Ba2CaF8 in Cm, No. 8 was studied in DFT (r2SCAN), where its quadrupole coupling size (Ca) equals 2.42 MHz and its highest NQR line (Ca) equals 0.497 MHz. Within DFT (r2SCAN), hexagonal InN is found to have a quadrupole coupling size (N) of 0.039 MHz and a highest NQR line (N) of 0.029 MHz. Within DFT (r2SCAN), LaCuSeS in P21/c is found to have a quadrupole coupling size (S) of 7.09 MHz and a highest NQR line (S) of 3.75 MHz. CuMnS2 in P-4m2 was studied in DFT (r2SCAN), where its quadrupole coupling size (Mn) equals 0.792 MHz, its highest NQR line (Mn) equals 0.238 MHz, its field gradient Vzz (S) equals -0.80 ×10²¹ V/m², its field gradient's asymmetry (S) equals 0.74, its quadrupole coupling size (S) equals 1.34 MHz and its highest NQR line (S) equals 0.730 MHz. Within DFT (r2SCAN), NbVSnC in P-3m1, No. 164 is found to have a quadrupole coupling size (V) of 2.30 MHz, a highest NQR line (V) of 0.493 MHz, a field gradient Vzz (Sn) of -27.0 ×10²¹ V/m² and a field gradient's asymmetry (Sn) of 0.00. K2SrMgBi2 in Pmc2_1, No. 26 was studied in r2SCAN+rVV10, where its quadrupole coupling size (Mg) equals 3.48 MHz and its highest NQR line (Mg) equals 0.954 MHz. C26H36CoN2O14 in P-1, No. 2 was studied in r2SCAN+rVV10, where its quadrupole coupling size (Co) equals 114 MHz and its highest NQR line (Co) equals 23.9 MHz. Within DFT (r2SCAN), NaCuSe2 in Pnnm, No. 58 is found to have a quadrupole coupling size (Cu) of 19.3 MHz, a highest NQR line (Cu) of 9.75 MHz, a field gradient Vzz (Se) of -31.0 ×10²¹ V/m² and a field gradient's asymmetry (Se) of 0.35. NiCoFeO4 in Imma, No. 74 was studied in r2SCAN+U, where its quadrupole coupling size (Co) equals 29.8 MHz, its highest NQR line (Co) equals 6.39 MHz, its field gradient Vzz (Fe) equals 0.89 ×10²¹ V/m² and its field gradient's asymmetry (Fe) equals 0.55. Within DFT (r2SCAN), Nb5MoRu2 in I4/mmm is found to have a quadrupole coupling size (Ru) of 85.7 MHz and a highest NQR line (Ru) of 25.1 MHz. SrLa5Al3 in P6_3/mcm, No. 193 was studied in DFT (r2SCAN), where its quadrupole coupling size (Al) equals 1.74 MHz and its highest NQR line (Al) equals 0.488 MHz. Within r2SCAN+U, Zn2V3O8 in R-3m is found to have a quadrupole coupling size (V) of 11.4 MHz and a highest NQR line (V) of 2.43 MHz. ZrNiPt6 in C2/m, No. 12 was studied in DFT (r2SCAN), where its quadrupole coupling size (Ni) equals 25.7 MHz and its highest NQR line (Ni) equals 12.9 MHz. Within DFT (r2SCAN), Ca2ZrS4 in Pbam, No. 55 is found to have a quadrupole coupling size (Zr) of 27.1 MHz and a highest NQR line (Zr) of 7.97 MHz. Within DFT (r2SCAN), CaMgCu in Cmcm, No. 63 is found to have a quadrupole coupling size (Mg) of 7.19 MHz, a highest NQR line (Mg) of 2.15 MHz, a field gradient Vzz (Cu) of 1.78 ×10²¹ V/m², a field gradient's asymmetry (Cu) of 0.47, a quadrupole coupling size (Cu) of 9.47 MHz and a highest NQR line (Cu) of 4.91 MHz. MgHf2Zr3N6 in C2/m, No. 12 was studied in DFT (r2SCAN), where its quadrupole coupling size (Hf) equals 247 MHz and its highest NQR line (Hf) equals 51.4 MHz. Within r2SCAN+rVV10, RbH2Cl in Pmmn, No. 59 is found to have a quadrupole coupling size (H) of 0.219 MHz, a highest NQR line (H) of 0.165 MHz, a field gradient Vzz (Cl) of 0.087 ×10²¹ V/m², a field gradient's asymmetry (Cl) of 0.60, a quadrupole coupling size (Cl) of 0.171 MHz and a highest NQR line (Cl) of 0.091 MHz. Within DFT (r2SCAN), ScNi2RuB in P4/mmm, No. 123 is found to have a quadrupole coupling size (Ni) of 4.95 MHz, a highest NQR line (Ni) of 2.84 MHz, a field gradient Vzz (Ru) of -9.38 ×10²¹ V/m², a field gradient's asymmetry (Ru) of 0.00, a quadrupole coupling size (Ru) of 104 MHz and a highest NQR line (Ru) of 31.3 MHz. TiMoGa6 in P4/mmm, No. 123 was studied in DFT (r2SCAN), where its quadrupole coupling size (Mo) equals 5.71 MHz and its highest NQR line (Mo) equals 1.71 MHz. Within DFT (r2SCAN), BaAu2Zn3 in P6/mmm, No. 191 is found to have a quadrupole coupling size (Zn) of 16.6 MHz and a highest NQR line (Zn) of 4.71 MHz. Within r2SCAN+rVV10, Pd2VTe6 in C2/m, No. 12 is found to have a quadrupole coupling size (V) of 7.09 MHz and a highest NQR line (V) of 1.49 MHz. Within r2SCAN+rVV10, C32H34N2O2S2 in P-1, No. 2 is found to have a quadrupole coupling size (N) of 4.18 MHz, a highest NQR line (N) of 3.27 MHz, a field gradient Vzz (S) of 19.0 ×10²¹ V/m², a field gradient's asymmetry (S) of 0.89, a quadrupole coupling size (S) of 32.0 MHz and a highest NQR line (S) of 18.0 MHz. C16H28CuN2O10S4 in P-1, No. 2 was studied in r2SCAN+rVV10, where its quadrupole coupling size (Cu) equals 3.36 MHz and its highest NQR line (Cu) equals 1.89 MHz. Ba2InAsSe5 in Cmc2_1, No. 36 was studied in r2SCAN+rVV10, where its quadrupole coupling size (As) equals 93.2 MHz and its highest NQR line (As) equals 47.1 MHz. ScNi2Sb in P63/mmc was studied in DFT (r2SCAN), where its quadrupole coupling size (Ni) equals 12.7 MHz, its highest NQR line (Ni) equals 6.35 MHz, its field gradient Vzz (Sb) equals 12.2 ×10²¹ V/m², its field gradient's asymmetry (Sb) equals 0.00, its quadrupole coupling size (Sb) equals 160 MHz and its highest NQR line (Sb) equals 47.9 MHz. Li2MgHfO4 in I-4m2, No. 119 was studied in DFT (r2SCAN), where its quadrupole coupling size (Hf) equals 1537 MHz and its highest NQR line (Hf) equals 329 MHz. Within DFT (r2SCAN), VNiRuRh in Pmmm is found to have a quadrupole coupling size (Ni) of 2.03 MHz, a highest NQR line (Ni) of 1.03 MHz, a field gradient Vzz (Ru) of -4.86 ×10²¹ V/m², a field gradient's asymmetry (Ru) of 0.87, a quadrupole coupling size (Ru) of 54.1 MHz and a highest NQR line (Ru) of 14.6 MHz. Within r2SCAN+U, Ba2CuZnCr2F14 in C2/c is found to have a quadrupole coupling size (Cu) of 124 MHz, a highest NQR line (Cu) of 63.7 MHz, a field gradient Vzz (Zn) of 4.17 ×10²¹ V/m², a field gradient's asymmetry (Zn) of 0.61, a quadrupole coupling size (Zn) of 12.3 MHz and a highest NQR line (Zn) of 3.47 MHz. Within DFT (r2SCAN), VIrPtZn in P4mm, No. 99 is found to have a quadrupole coupling size (Zn) of 2.14 MHz and a highest NQR line (Zn) of 0.641 MHz. Sc2CrAgC in P4/mmm, No. 123 was studied in DFT (r2SCAN), where its quadrupole coupling size (Cr) equals 55.2 MHz, its highest NQR line (Cr) equals 27.6 MHz, its field gradient Vzz (Ag) equals 6.57 ×10²¹ V/m², its field gradient's asymmetry (Ag) equals 0.00, its field gradient Vzz (C) equals -2.14 ×10²¹ V/m² and its field gradient's asymmetry (C) equals 0.00. Within DFT (r2SCAN), LuTiO3Br in C2/m, No. 12 is found to have a quadrupole coupling size (Ti) of 20.3 MHz, a highest NQR line (Ti) of 4.03 MHz, a field gradient Vzz (Br) of 3.48 ×10²¹ V/m², a field gradient's asymmetry (Br) of 0.86, a quadrupole coupling size (Br) of 25.9 MHz and a highest NQR line (Br) of 14.5 MHz. Within DFT (r2SCAN), Fe2NiGaN in P4/mmm, No. 123 is found to have a quadrupole coupling size (N) of 0.490 MHz and a highest NQR line (N) of 0.368 MHz.